OH adsorbed on bare Cu(110), coverage 0.93 per nm², intact
functional: rev-vdW-DF2
shortest O_ads–Cu_surf bond distance: 1.95 Å